{"formula": "tetragonal CuAsO₄", "sg": "I-4", "case": "gold replacing copper (Au(Cu)), 1 in 4", "xc": "HSE06", "calculated electronic gap between occupied and empty levels [eV]": 2.188}
{"formula": "rhombohedral La₃Y₂(0001) slab", "sg": "R-3m", "case": "14.6 Å film", "xc": "PET-OMAD-S (machine-learned potential)", "surface energy σ [J/m^2]": 0.6}
{"formula": "orthorhombic ordered WS₀.₅Se₁.₅", "sg": "Imm2", "case": "neutral native tungsten interstitial (Wᵢ), 24-atom cell, from the pure elements", "xc": "r²SCAN", "remark": "doubtful: it includes the strain energy of another functional's geometry", "formation energy E_f [eV]": 4.8}
{"formula": "Na2CN2", "sg": "C2/m", "xc": "PBEsol", "bulk elastic modulus [GPa]": 44}
{"formula": "ZrPtSSe3", "sg": "Pm", "xc": "GFN1-xTB (tight binding)", "remark": "doubtful: it relaxed to a cell whose proportions differ from the given one's by over 8%", "calculated width of the largest electronic gap close to E_F [eV]": 0.313, "calculated electronic gap between occupied and empty levels [eV]": 0.313}
{"formula": "orthorhombic AgInHfS₄", "sg": "Imma", "case": "cadmium replacing indium (Cd(In)), 1 in 4", "xc": "PBEsol", "substitution energy [eV]": 0.9}
{"formula": "MgNbZn2", "sg": "P4/mmm", "case": "(110) surface, 4.1 Å film", "xc": "LDA", "remark": "doubtful: it includes the strain energy of another functional's geometry", "surface energy σ [J/m^2]": 1.6}
{"formula": "LaY5AsP5", "sg": "P1", "xc": "PET-MAD-S 1.6 (machine-learned potential)", "bulk elastic modulus [GPa]": 79}